PBE predicts that a (010) slab of orthorhombic PtNiGeSi (space group Pmc2_1, No. 26) (17.6 Å thick film) has a work function of 4.7 eV.